Calculated properties

## rhombohedral Pt₂Cu₄Al₉ (space group R3, no. 146), Au incorporated on the Pt sublattice (site 2 of 2), 1 in 4
HSE results
substitution energy E_sub: 2.36 eV

## monoclinic ordered In₀.₃₇₅Ga₀.₅Al₀.₁₂₅Sb (space group Pm, no. 6), Ge incorporated on the Sb sublattice (site 1 of 8), 1 in 16
r²SCAN results
substitution energy E_sub: 0.76 eV

## monoclinic Si₇C₃ (space group Cm, no. 8), Bi incorporated on the Si sublattice (site 4 of 7), 1 in 21
HSE results
substitution energy E_sub: 2.24 eV

## tetragonal MgRuAs (space group P4/nmm, no. 129), Fe incorporated on the Ru sublattice, 1 in 8
PET-OMat-S (machine-learned potential) results
substitution energy E_sub: 0.32 eV

## zinc-blende ZnO, As incorporated on the Zn sublattice, 1 in 16
r²SCAN results
substitution energy E_sub: 3.82 eV

## WC-type HfS (space group P-6m2), Se substituting for S, 1 in 18
PET-OMat-S (machine-learned potential) results
substitution energy E_sub: 0.82 eV

## monoclinic Pb₅Sn₂Se₇ (space group C2/m, no. 12), I incorporated on the Se sublattice (site 4 of 4), 1 in 14
r²SCAN results
remark: doubtful
substitution energy E_sub: 0.62 eV

## tetragonal Ca₂Mg₅As₃N₂ (space group I4/mmm, no. 139), Si incorporated on the As sublattice (12-fold site), 1 in 12
HSE results
substitution energy E_sub: 2.13 eV

## Zr6InAl (space group Pm-3), Ga substituting for Al, 1 in 4
r²SCAN+D3(BJ)-ATM+SOC results
substitution energy E_sub: -0.25 eV

## orthorhombic Sc₄AsTe₃ (space group Cmmm, no. 65), Ni incorporated on the As sublattice, 1 in 4
SevenNet-0 (machine-learned potential) results
substitution energy E_sub: 1.74 eV

## tetragonal MgLa₂Cu₄Si₃ (space group P-4m2, no. 115), Hg incorporated on the Mg sublattice, 1 in 4
PET-OMat-S (machine-learned potential) results
substitution energy E_sub: 0.40 eV

## orthorhombic La₂TiIr₄Ge₃ (space group C222, no. 21), Co incorporated on the Ir sublattice (site 1 of 3), 1 in 12
TM results
remark: doubtful: it includes the strain energy of another functional's geometry
substitution energy E_sub: 0.68 eV

## trigonal Rb₂KRhCl₆ (space group P-3m1, no. 164), S incorporated on the Cl sublattice, 1 in 18
N12 results
remark: doubtful: it includes the strain energy of another functional's geometry
substitution energy E_sub: 2.31 eV

## monoclinic K₂SnHfSe₄ (space group P2/m, no. 10), In incorporated on the Sn sublattice, 1 in 4
GGA-PBEsol results
substitution energy E_sub: 0.13 eV

## Zr5Pb3Te (space group P63/mcm), Hf substituting for Zr (8-fold site), 1 in 20
GGA-PBEsol results
substitution energy E_sub: 0.42 eV

## HgWO4 (space group C2/c), Al substituting for Hg, 1 in 4
OFR2 results
remark: doubtful: it includes the strain energy of another functional's geometry
substitution energy E_sub: -3.94 eV